Computed values

PbY5Te4 in Immm by r²SCAN+rVV10 => ΔHf -1.43 eV per atom
SrZn2As2 in P-3m1 by DD-r²SCANH with spin-orbit coupling => calculated electronic band gap 1.09 eV